Simulation summary

Task: estimate the DFT-r2SCAN result for a free-standing 0.58 nm diameter [0001] nanowire of Ti in P6_3/mmc (7-atom repeat unit) (remark: not checked against measurements; partly reconstructed from the ideal cut; magnetic here, unlike the bulk, perhaps spuriously).
Answer: excess energy over the bulk crystal (0 K) 1.661 eV/atom and excess energy per nominal surface area (0 K) 2.22 J/m²

Q: What does PBEsol on rescaled r2SCAN geometries give for a free-standing 0.78 nm thick (10-10) film of Cu2Al3 in P-3m1 (7-atomic-layer slab with two Al-terminated surfaces) (remark: not checked against measurements)?
A: The excess energy over the bulk crystal (0 K, surplus atoms referred to Al metal) is 0.332 eV/atom and the excess energy per nominal surface area (0 K, surplus atoms referred to Al metal) is 1.43 J/m².